Within PBEsol, the band of the antisymmetric Si-O stretch of O bonded to two Si (one mode per cell) at the reacting site after the step O-SiMe3* + SiCl4 → O-SiCl3* + SiMe3Cl (earlier: SiMe3(NMe2) binds at O-H and loses NMe2 as HNMe2) on α-cristobalite SiO₂(101) with a single-silanol density of 4.9 nm⁻² (1.6 nm² supercell) (remark: such values missed their lab check in r2SCAN+rVV10; the product may have lower forms) is found to have an ω_harm of 1122 1/cm.

The band of the C-H stretch of CH3 bonded to C (the lower in wavenumber of 2 such; one mode per cell) at the reacting site after the step O-H* + AlEt3 → O-AlEt2* + C2H6 on hydroxylated (1̄11) face of monoclinic-phase HfO₂ with singly coordinated OH at 2.3 nm⁻² and bridging OH at 2.3 nm⁻² (1.3 nm² supercell) was studied in rev-vdW-DF2 (remark: such values missed their lab check in r2SCAN+rVV10; the product may have lower forms), where its ω_harm equals 2859 1/cm.

A hydrogen–oxygen defect pair (Hᵢ–O_Se) in 2H-WSe₂ in P6₃/mmc (2H polytype, at the measured lattice, charge 0, C3v symmetry, local vibrational mode: the highest of 4, mainly a stretch of O-H) was studied in PBEsol, where its harmonic wavenumber for a supercell of 72 lattice sites with single-k-point sampling equals 3006 1/cm.

The band of the bend of OH bonded to two Al (the 3rd highest in wavenumber of 4 such; one mode per cell) at the reacting site after the step O-SiMe3* + AlMe3 → O-AlMe2* + SiMe4 (earlier: SiMe3(NMe2) binds at O-H and loses NMe2 as HNMe2) on hydroxylated α-Al₂O₃(0001) surface with 15.3 bridging OH groups per nm² (1.4 nm² supercell) was studied in rev-vdW-DF2 (remark: such values missed their lab check in r2SCAN+rVV10; the product may have lower forms; less sure, as it couples to atoms that were held), where its ω_harm equals 792 1/cm.

Within PBEsol, the band of the C-H stretch of CH3 bonded to Al and Mo (the higher in wavenumber of 2 such; one mode per cell) at the reacting site after the step AlHMe2 → AlMe2* + H* on clean Mo(110) surface (1.1 nm² supercell) (remark: such values missed their lab check in r2SCAN+rVV10; the product may have lower forms) is found to have an ω_harm of 2957 1/cm.

An oxygen–silicon defect pair (Oᵢ–Si_Y) in cubic Y₂O₃ (charge +1, C1 symmetry, local vibrational mode: the highest of 5, mainly a stretch of O-O) was studied in RPBE at r2SCAN's lattice (remark: its lab check passed, but had no case like this), where its harmonic vibrational wavenumber equals 900 1/cm.

Within PBEsol at r2SCAN's lattice, a beryllium–boron defect pair (Beᵢ–B_Ga) in GaN (charge 0, C1 but nearly Cs symmetry, local vibrational mode: the 3rd highest of 13) is found to have a harmonic vibrational wavenumber of 917 1/cm.

The band of the torsion of NH2 bonded to Hf (mixed with the wag of NH2 bonded to Hf; one mode per cell) at the reacting site before the step N-HfCl(NH2)2* + NH3 → N-Hf(NH2)3* + HCl (earlier: HfCl4 binds at N-H and loses Cl as HCl, then NH3 replaces the grafted group's Cl with NH2, releasing HCl (twice)) on β-Si₃N₄(0001) surface terminated with 6.0 NH₂ and 6.0 NH per nm² (1.5 nm² supercell) was studied in r2SCAN+rVV10 (remark: such values missed their lab check in r2SCAN+rVV10; less sure, as it couples to atoms that were held), where its ω_harm equals 479 1/cm and its ω_harm (D in place of H) equals 367 1/cm.

Within PBEsol, the band of the Hf-Cl stretch of Cl bonded to Hf (the higher in wavenumber of 2 such; one mode per cell) at the reacting site after the step S-H* + HfCl4 → S-HfCl3* + HCl on (2×1)-reconstructed Ge(100) surface with each dimer capped by one SH and one H and all SH on the same side of the row (1.3 nm² supercell) (remark: the product may have lower forms) is found to have an ω_harm of 394 1/cm.

The band of the Mo-O stretch of O bonded to Mo and three Ti (mixed with the symmetric Ti-O stretch of O bonded to Mo and three Ti; one mode per cell) at the reacting site after the step O-H* + MoO2Cl2 → O-MoO2Cl* + HCl on TiN(111) capped by a complete O layer occupying the sites the next N layer would take, one O in three bearing H (0.9 nm² supercell) was studied in rev-vdW-DF2 (remark: such values missed their lab check in r2SCAN+rVV10; an idealized termination; the product may have lower forms), where its ω_harm equals 598 1/cm.

Within HSE06 at r2SCAN's lattice, a sodium–nitrogen defect pair (Na_Zn–N_O) in ZnO (charge -1, C3v symmetry, local vibrational mode: the 2nd highest of 2, in a phonon gap) (remark: its lab check passed, but had no case like this) is found to have a harmonic vibrational wavenumber of 369 1/cm.

Within PBEsol at r2SCAN's lattice, an oxygen–scandium defect pair (Oᵢ–Sc_Si) in 4H-SiC (4H polytype, charge 0, Cs symmetry, local vibrational mode: the 2nd highest of 2, mostly of atoms other than the defect's O) (remark: may lie within the host's longitudinal optical band) is found to have a harmonic vibrational wavenumber of 963 1/cm.

The band of the wag of H bonded to Ru and Si (2 modes per cell) at the reacting site after the step SiH3(NiPr2) → SiH3* + NiPr2* on clean Ru(0001) surface (1.0 nm² supercell) was studied in rev-vdW-DF2 (remark: such values missed their lab check in r2SCAN+rVV10; the product may have lower forms), where its intensity-weighted average harmonic wavenumber equals 461 1/cm.